Mo substituting for W in an isolated 2H-WSe₂ monolayer biaxially compressed by 2% | rev-vdW-DF2 | preferred charge state when the Fermi level lies at the middle of the band gap: 0.00 e